Computed values

SnFe2Mn in #225 by DFT-PBEsol (remark: not the ground state) => lowest optical phonon at the zone centre (negative if imaginary) 212.6 cm⁻¹